We ran PBEsol on orthorhombic Ba$_2$OS [Pmma] (P2/m ordering, 50% unlike pairs) (remark: doubtful: a label or description may not fit the structure that was computed) and found that its ΔE relative to the Pnnm configuration is -6.221 meV atom⁻¹.